4H-SiC, interstitial N atom complexed with an interstitial N atom, 4H host, defect of charge 0 at the C site having 4 Si atoms 1.89 Å away by r²SCAN (remark: such values missed their lab check; the frozen core may make Si's shifts 10 to 20% too large) → initial-state Si 2p binding-energy shift from the perfect crystal (one atom 1.3 Å from the defect's centre) -0.43 eV, initial-state Si 2p binding-energy shift from the perfect crystal (one atom 2.3 Å from the defect's centre) -0.36 eV, initial-state Si 2p binding-energy shift from the perfect crystal (one atom 2.6 Å from the defect's centre) -0.34 eV, initial-state Si 2p binding-energy shift from the perfect crystal (one atom 2.7 Å from the defect's centre) -0.25 eV, initial-state Si 2p binding-energy shift from the perfect crystal (one atom 2.8 Å from the defect's centre) 0.23 eV, initial-state Si 2p binding-energy shift from the perfect crystal (one atom 3.1 Å from the defect's centre) -0.19 eV
Pca2₁ ZrO2 with Lu on 12.5% and Nb on 12.5% of the cation sites, cell and ions relaxed to zero stress, single Zr24Lu4Nb4O64 SQS cell by r²SCAN (remark: not checked against measurements) → Hill bulk modulus 180 GPa, Hill shear modulus 99 GPa
α-cristobalite SiO2 (101) with a trimethylsiloxy grafting density of 2.4 nm⁻² and a surface OH density of 2.4 nm⁻², O atom (in O4Ru; bonded to Ru; accepting an H bond from O; one of 2 alike) of reacted RuO4 (turned into CH3O4Ru (with CH3 from the slab, on Si)), areal coverage of 0.61 per square nanometer by r2SCAN ΔSCF on r2SCAN+rVV10 geometries (remark: its lab check passed, but had no case like this; one of several forms of this termination; other products may be lower; less sure, as electrons probably drifted into a level that the hole pulls down) → core-level O 1s binding energy (from the vacuum level of the adsorbate-free surface, calibrated to one measured line) 536.83 eV, core-level O 1s binding-energy shift (relative to the substrate's own line) -0.44 eV, final-state (screening) part of the O 1s shift (relative to the substrate's own line) -2.07 eV
gas-phase ion-pair process e⁻ + MgH(OH) → MgH⁺ + OH⁻ + e⁻ by ωB97M-V//ωB97X-D3(BJ) (remark: not checked against measurements) → thermochemical threshold energy at 0 K 9.92 eV